HfSe$_{2}$(0001) (P$\bar{3}$m1) with a BaZnO$_{2}$(10$\bar{1}$0) (P3$_{1}$21) overlayer | r²SCAN+rVV10 with HSE06 band edges | valence offset (film less substrate): -0.251 eV | conduction offset (film less substrate): 2.73 eV
Pd on CdS(000-1) | r²SCAN with HSE06 band edges (remark: this method failed a lab check: a barrier's change between two contacts on one III–V crystal; this method failed a lab check: a barrier's change between two nitrides or other such compounds on Si or Ge) | electron barrier: 0.355 eV | hole barrier: 1.81 eV; vs experiment: Pd on CdS: Schottky barrier for electrons 0.62 eV (300 K)
Al(100) (Fm$\bar{3}$m)/AgCu$_{2}$PS$_{4}$(110) (Pmn2$_{1}$), fit 3 | r²SCAN+rVV10 | shortest distance across: 2.37 Å | interface dipole: -0.281 eV
a-SiO$_{2}$/(In,Sc)O$_{x}$/a-HfO$_{2}$ (In:Sc = 50:50 in the interlayer) | DFT-r2SCAN (remark: a learned potential made the glass) | threshold shift: -0.080 V | added thickness: 2.23 Å | energy per cation from its crystalline oxide: 0.315 eV